Calculated properties

Task: estimate the SG4 result for Ni3Si4 (No. 12) (+2.4% isotropic strain within the (010) plane) (remark: doubtful: the k-mesh, or the interpolation on it, may be too coarse).
Answer: mean density of states in a window of roughly ±0.2 eV centred on EF 0.325 states/eV per atom

Task: estimate the vdW-DF-cx result for Y2CoWO6 (No. 148).
Answer: mean density of states in a window of roughly ±0.2 eV centred on EF 0.600 states/eV per atom, spin polarization ratio near the Fermi energy -14.85 % and maximum site-projected spin moment 1.951 μ_B

Q: What does PBEsol give for Ce2PtRh5B2 (No. 139) (remark: doubtful)?
A: The mean density of states in a window of roughly ±0.2 eV centred on EF is 1.655 states/eV per atom.

Task: estimate the PBEsol result for Pd5Cu (P4/mmm).
Answer: mean density of states in a window of roughly ±0.2 eV centred on EF 1.773 states/eV per atom

Q: What does optB86b-vdW give for Y4As3Bi (Cmmm) (on the lattice of Y4Sb3Bi)?
A: The mean density of states in a window of roughly ±0.2 eV centred on EF is 0.114 states/eV per atom.

Q: What does WC give for Sr2Pt4AgSb3 (No. 115) (-4.5% uniaxial deformation along [001])?
A: The mean density of states in a window of roughly ±0.2 eV centred on EF is 0.382 states/eV per atom.

Task: estimate the WC result for half-Heusler ErPdBi.
Answer: mean density of states in a window of roughly ±0.2 eV centred on EF 6.170 states/eV per atom, average electron speed at the Fermi level 0.373 10⁵ m/s, spin polarization ratio near the Fermi energy -94.48 % and maximum site-projected spin moment 2.541 μ_B

Task: estimate the PBEsol result for PdNi2B (No. 63) (-1% isotropic strain within the (001) plane).
Answer: mean density of states in a window of roughly ±0.2 eV centred on EF 0.617 states/eV per atom, E_strain 1.372 meV/atom and mean biaxial stress (tension positive) -2.329 GPa